First-principles data

| Formula | Space group | System | Functional | Remark | Result |
|---|---|---|---|---|---|
| Al3P2As | P3m1 | +0.5% uniaxial strain along [0001] | DFT (PBE) | - | theoretical smallest direct gap 1.805 eV |
| cubic Ba<sub>2</sub>ZrHfO<sub>6</sub> | Fm-3m, no. 225 | - | DFT (r2SCAN) | - | CBM effective mass 0.51 m_0 |
| orthorhombic GeSe | Pnma, no. 62 | on the lattice of GeS | rSCAN | doubtful: the gap is so narrow that the bands may be inverted | directionally averaged hole effective mass (harmonic mean) 0.227 m_0 |
| trigonal NaLiNbO<sub>2</sub> | P3m1, no. 156 | - | revTPSS | - | density of states N(E) averaged over approximately E<sub>F</sub> ± 0.2 eV 0.348 states/eV per atom |
| SnGeSeTe | P4/mmm | - | DFT (PBEsol) | without LO-TO splitting | maximum zone-center phonon frequency (no LO-TO splitting) 122 cm^-1 |
| hexagonal LiCo<sub>6</sub>B<sub>4</sub> | P-6m2, no. 187 | on the lattice of LiCo6P4 | WC | - | spin polarisation near the Fermi level -57.71 %; maximum site-projected spin moment 1.229 μB |
| tetragonal MnCo<sub>6</sub>Pt | P4/mmm, no. 123 | +2% uniaxial strain along [110] | DFT (PBEsol) | doubtful | mean strain normal to the load axis -0.469 % |
| cubic Ta<sub>3</sub>VC<sub>4</sub> | Pm-3m, no. 221 | - | DFT (PBEsol) | - | compression modulus 335 GPa |